DFT results

MnFe2Pd (P-6m2) was studied in MACE-MPA-0 (machine-learned potential), where its B0 equals 129 GPa.
Al3V3N8 (P-6) was studied in MACE-MPA-0 (machine-learned potential), where its B0 equals 135 GPa.
ordered Ge0.9Si0.1 (Imm2) was studied in GFN1-xTB (tight binding), where its B0 equals 69 GPa.
Within PET-OMat-S (machine-learned potential), Hf2ZrMoO8 (Pmm2) is found to have a B0 of 175 GPa.